[r2SCAN+rVV10] Rb2CeAcS4 (P2/m): volume = 31.1 Å³ per atom
[r2SCAN+rVV10] Zn(IO3)(OH) (Cc): volume = 13.8 Å³ per atom
[DFT-r2SCAN] Sr5Pb3 (I4/mcm): volume = 39.1 Å³ per atom
[DFT-r2SCAN] Pt8AuB5 (C2/m): volume = 13.0 Å³ per atom
[DFT-r2SCAN] ordered Ta0.5Nb0.5 (Fd-3m): volume = 18.1 Å³ per atom
[DFT-r2SCAN] MnNi4 (I4/m): volume = 11.1 Å³ per atom
[DFT-r2SCAN] Ba2Pb2Cu2TaO8Cl (P4/mmm): volume = 15.4 Å³ per atom
[DFT-r2SCAN] TiCuIn (P6_3/mmc): volume = 16.7 Å³ per atom
[DFT-r2SCAN] Mg4ZnIn3 (P4/mmm): volume = 21.4 Å³ per atom
[r2SCAN+U+rVV10] K2Cu2Cl5 (Ima2): volume = 24.5 Å³ per atom
[DFT-r2SCAN] BaIr2GaB (I4mm): volume = 20.0 Å³ per atom
[DFT-r2SCAN] Cu5Ag2 (I4/mmm): volume = 13.1 Å³ per atom
[r2SCAN+rVV10] Rb2CoCrSe4 (Fddd): volume = 28.5 Å³ per atom
[DFT-r2SCAN] Pt5GeSb (P4/mmm): volume = 16.6 Å³ per atom
[r2SCAN+U+rVV10] Ag5CuBr12 (P-1): volume = 27.4 Å³ per atom
[DFT-r2SCAN] Ti2RuS4 (C2/m): volume = 16.3 Å³ per atom
[DFT-r2SCAN] Ni12Sn3As (P4/mmm): volume = 12.2 Å³ per atom
[r2SCAN+rVV10] RbCaCl3 (I4/mcm): volume = 29.5 Å³ per atom
[DFT-r2SCAN] VRh5 (Cmmm): volume = 13.5 Å³ per atom
[DFT-r2SCAN] VB3 (Amm2): volume = 7.5 Å³ per atom
[DFT-r2SCAN] Rh2PdZn3 (Cmmm): volume = 13.5 Å³ per atom
[DFT-r2SCAN] Ti6Co2N (P2_1/c): volume = 14.1 Å³ per atom
[DFT-r2SCAN] Cs3(B12Cl12)I (R-3m): volume = 24.1 Å³ per atom
[DFT-r2SCAN] LaSc2Ir9 (R-3m): volume = 17.1 Å³ per atom